{"formula": "TaFeP (112) surface", "sg": "Pnma", "case": "no spin", "xc": "r2SCAN", "surface energy [J/m²]": 2.44}
{"formula": "Ga₂SbP", "sg": "I-42d", "xc": "r2SCAN", "formation energy [eV per atom]": -0.34}
{"formula": "Cs2SiH6", "sg": "Fm-3m", "xc": "HSE06", "calculated least direct gap [eV]": 3.79}
{"formula": "BaCaBiSbO₆", "sg": "P222", "xc": "G0W0 with spin-orbit coupling", "calculated band gap [eV]": 3.31}
{"formula": "cadmium ferrite (CdFe₂O₄)", "xc": "r2SCAN+U", "largest atomic moment [μB]": 4.02, "magnetisation [T]": 0.00, "lead of parallel spins over the best other order [meV per magnetic atom]": -19}
{"formula": "ScRh₃Al₂", "sg": "P-3m1", "xc": "r2SCAN", "volume [Å³ per atom]": 14.2}
{"formula": "LaCoAs2", "sg": "P4/nmm", "case": "(001) surface", "xc": "r2SCAN", "surface energy [J/m²]": 1.39}
{"formula": "YZrFe₄", "sg": "F-43m", "xc": "r2SCAN", "net magnetic moment [μB per atom]": 1.16}